Formula, Case, Functional, Remark, Result
"bare, unpassivated (101) surface of the anatase polymorph of TiO2", "surface Ti atom (bonded to 5 O, and to C of the adsorbate; 0.7 Å below the adsorbate-free surface's top heavy atom; one of 2 alike) beside intact adsorbed MgCp2, coverage = 0.86/nm2", r2SCAN on r2SCAN+rVV10 geometries, "partly dissociated, with a bond stretched by over 18%; less sure, as electrons probably drifted into a level that the hole pulls down", "final-state Bader charge of Ti, including the core-hole charge 1.99 e"
"metal-insulator-metal stack (amorphous SiO2, Mo(110) electrodes, O excess of 1.8 atoms/nm²)", added Ti atom (bonded to 3 O at 1.88 to 2.04 Å and 2 Mo at 2.59 to 3.51 Å; 2.5 Å into the amorphous SiO2 from the electrode's outer plane) at Ti on Si's site (2.5 Å into the amorphous SiO2 from the electrode's outer plane) in a stack, r²SCAN, "one small model of the interface; the stack has a lower, rebuilt form; includes a wider rearrangement of the stack", topological (Bader) charge of Ti in the ground state 1.76 e; number of extra electrons on the core-ionised atom in bands within approximately 1 eV of the Fermi level 0.96